Formula  Symmetry  System  Functional  Remark  Result
CdTe  F-43m  Frank partial of interstitial type, Burgers vector 1/3⟨111⟩, line along ⟨110⟩, fault plane (111), lowest core structure found, dipole array with cores 24 Å apart  r2SCAN  not checked against measurements  shortest Cd–Te bond in the Cd dislocation core 2.79 Å; longest Cd–Te bond length in the Cd dislocation core 2.97 Å; Cd-Cd bond length at the Cd core 2.66 Å
free-standing (100) slab of antipolar orthorhombic (Pbca) HfO<sub>2</sub> with 5 cation layers  -  indexed on a 10.0 × 5.2 × 5.0 Å cell, bare  r²SCAN+rVV10  not checked against measurements; the k-mesh can miss a band edge  electron affinity (E<sub>vac</sub> − bulk E<sub>C</sub>), higher-E<sub>vac</sub> face 3.05 eV; EA (bulk band edge, lower-vacuum-level surface) 2.81 eV